Computed values

| Formula | Symmetry | Case | Theory | Result |
|---|---|---|---|---|
| FeCo$_{2}$AlC | P4/mmm | biaxially strained by +2% in the (100) plane, cell otherwise fixed | revTPSS | density of states within about 0.2 eV of the Fermi energy 0.570 states/eV per atom; spin polarisation in the vicinity of the Fermi level 7.09 %; largest atomic spin magnetic moment 0.687 μ_B |
| SrYSn$_{4}$ | I$\bar{4}$m2 | - | r2SCAN+SOC | density of states within about 0.2 eV of the Fermi energy 0.398 states/eV per atom |
| HfPd | Cmcm | - | r2SCAN+rVV10 | density of states within about 0.2 eV of the Fermi energy 0.568 states/eV per atom; Fermi velocity averaged over the Fermi surface 3.402 10⁵ m/s |
| TiZr$_{2}$Al | I4/mmm | keeping the ScZr$_{2}$Al lattice | HISS+SOC | density of states within about 0.2 eV of the Fermi energy 0.622 states/eV per atom; Fermi velocity averaged over the Fermi surface 3.746 10⁵ m/s |